DFT results

formula; space group; case; experiment; functional; result
trigonal Co₂TaSbO₆; P3̄, #147; -; -; r2SCAN+U+rVV10; total magnetic moment per atom 0.0 μ_B/atom
tetragonal La₂Tm₃Ru₂; I4/mmm, #139; -; -; r²SCAN; "mass per unit volume 9.19 g/cm³; energy relative to the most stable decomposition products 65 meV atom⁻¹; DOS(EF) 0.81 per eV per atom"
hexagonal NaTaW₃S₈; P6₃/mmc, #194; -; -; r²SCAN; total magnetic moment per atom 0.0 μ_B/atom
trigonal Ni₂GaGe₂; P3m1, #156; -; -; r²SCAN; cell volume per atom 14 Å³/atom
triclinic W₃TeF₁₆; P1, #1; spin polarisation off; -; r2SCAN+rVV10; ΔHf -2.7 eV atom⁻¹
SrBi6O4(PO4)4; P-1; -; -; r²SCAN; "modulus of rigidity (G) 39 GPa; tensile modulus 99 GPa"
cubic tungsten monocarbide; -; spin polarisation off; WC (P-6m2): density = 15630 kg/m³ (298 K), cohesive energy = 376 kcal/mol; r²SCAN; "mass per unit volume 15.65 g/cm³; cohesion energy 7.48 eV atom⁻¹; DOS(EF) 0.498 per eV per atom"
monoclinic MoTe₂O₇; P2₁/c, #14; -; -; r²SCAN; "modulus of rigidity (G) 20 GPa; tensile modulus 49 GPa"